| crystal | space group | system | theory | mean outward relaxation of the nearest neighbours around the defect [Å] | maximum host-atom displacement [Å] |
|---|---|---|---|---|---|
| barium gadolinium oxide BaGdO3 | R-3c, No. 167 | neutral V_Gd, 30-atom cell | PBEsol | 0.122 | 0.470 |
| magnesium vanadium hafnium oxide MgV2HfO6 | R3, No. 146 | neutral v_O (site 1 of 2), 40-atom cell | r2SCAN | -0.020 | 0.082 |
| Ba2VN3 | Cmcm | neutral Ba vacancy, 36-atom cell | r2SCAN | 0.213 | 0.891 |
| Mg12InSn3 intermetallic | P4/mmm, No. 123 | neutral Sn_Mg (site 3 of 5), 32-atom cell | r2SCAN | 0.021 | 0.037 |
| cesium actinium sulfide CsAcS2 | R3m, No. 160 | neutral Ac_Cs, 28-atom cell | r2SCAN | -0.209 | 0.233 |
| La3TiAl2O9 | Cmmm | neutral La vacancy (site 2 of 2), 30-atom cell | r2SCAN | 0.103 | 0.188 |
| GeSb2Sc2Te7 | P-3m1, No. 164 | neutral Ge_Sb, 36-atom cell | r2SCAN+rVV10 | -0.076 | 0.110 |
| potassium indium sulfide KIn5S8 | C2/m, No. 12 | neutral V_In (site 1 of 3), 28-atom cell | PBEsol | 0.243 | 1.008 |
| ZrFeCo2 intermetallic | C2/m, No. 12 | neutral V_Zr (20-fold site), 36-atom cell | r2SCAN | -0.027 | 0.290 |
| La6As3TeSe2 | P-1 | neutral As vacancy (site 2 of 2), 36-atom cell | r2SCAN | 0.082 | 0.109 |
| HfCrPt6 | P4/mmm | neutral Pt vacancy (next to 2 Cr, 2 Hf and 8 Pt), 32-atom cell | r2SCAN | -0.052 | 0.114 |
| Nb2Ru intermetallic | I4/mmm, No. 139 | neutral V_Nb, 27-atom cell | r2SCAN | -0.023 | 0.189 |
| YSc3Cu4 intermetallic | P4/mmm, No. 123 | neutral V_Sc (site 3 of 3), 32-atom cell | r2SCAN | -0.122 | 0.505 |
| In12GaSn3 intermetallic | P4/mmm, No. 123 | neutral V_In (site 3 of 5), 32-atom cell | r2SCAN | -0.092 | 0.222 |
| Pb5S5TeZn | P1, No. 1 | neutral V_S (site 1 of 5), 24-atom cell | r2SCAN | -0.081 | 0.529 |
| CsRbCa2Bi2 intermetallic | P4mm, No. 99 | neutral V_Bi (site 1 of 2), 24-atom cell | r2SCAN | -0.065 | 0.203 |
| palladium copper selenide PdCu2Se4 | Imma, No. 74 | neutral V_Pd, 28-atom cell | r2SCAN | -0.345 | 0.979 |
| yttrium scandium gallium nitride YSc4GaN6 | P2/m, No. 10 | neutral V_N (site 1 of 4), 24-atom cell | r2SCAN | 0.070 | 0.177 |
| TiPd5Sb | P4/mmm | neutral Pd-on-Sb antisite, 28-atom cell | r2SCAN | 0.002 | 0.026 |
| hafnium gold tin nitride Hf4AuSnN2 | P-6m2, No. 187 | neutral Hf_Sn, 32-atom cell | r2SCAN | 0.013 | 0.050 |
| YRuGa intermetallic | P-6m2, No. 187 | neutral Y_Ga, 36-atom cell | r2SCAN | 0.066 | 0.235 |
| CaAg2Zn2 | I4/mmm | neutral Ag vacancy, 25-atom cell | r2SCAN | -0.266 | 0.745 |
| Al4Ga2P3Sb3 | Pm, No. 6 | neutral Al_Sb (next to 4 Al), 48-atom cell | r2SCAN | -0.108 | 0.276 |
| Fe2Pt2PdNi3 intermetallic | P4mm, No. 99 | neutral Ni_Fe (next to 4 Ni, 4 Pd and 4 Pt), 32-atom cell | r2SCAN | 0.003 | 0.017 |